At the r2SCAN+rVV10//rev-vdW-DF2 level, the net reaction Mo(PF3)6(gas) + 18 HCHO(gas) → Mo(solid) + 18 CO(gas) + 6 PH3(gas) + 18 HF(gas) (remark: this method missed its lab check, putting depositions too far uphill) shows a ΔG_rxn (300 °C, each gas at 1 bar) of -0.58 eV.